ordered MoSe0.5S1.5, 2D sheet, uniaxial strain of -1.2% parallel to the shortest primitive vector; HSE06@PBE (remark: doubtful); ionization energy: 5.64 eV
ZrTiSnSe6, 2D sheet; PBE; ionization energy: 5.54 eV
AsP, 2D sheet; PBE+D3; ionization energy: 4.50 eV
ZrSSe, sheet; PBE (remark: doubtful); ionization energy: 6.48 eV